Calculated properties

Crystal  Space group  Functional  Remark  Formation energy [eV/atom]
tetragonal Ti₂Rh₃  I4/mmm  DFT (LDA)  doubtful: it includes the strain energy of another functional's geometry  -0.67
trigonal CaAg₂S₂  P3̄m1  TM  doubtful: it includes the strain energy of another functional's geometry  -0.90